* LaCoAs2 [Cmmm]: r2SCAN ΔH_f -0.92 eV/atom
* TeS2 [Pbcn, #60]: r2SCAN+rVV10 ΔH_f 0.08 eV/atom